Task: estimate the ωB97M-V//ωB97X-D3(BJ) result for the gas-phase dissociation Sn(CH2SiMe3)Cl3⁺ → Sn(CH2SiMe3)Cl2⁺ + Cl (remark: not checked against measurements; the ion is at best metastable).
Answer: energy of dissociation at 0 K 1.52 eV